First-principles data

Compound  Symmetry  Functional  Remark  Energy of mixing ΔE_mix (reference states: AuAsS and AuAsSe, both in space group Pca21) [meV atom⁻¹]
Au4As4SeS3  P1  r2SCAN+D3(BJ)  doubtful: the cell and its end members may not have kept one structure  1.099
Au2As2SeS  Pc  HSE06+D3  doubtful: the cell and its end members may not have kept one structure  0.716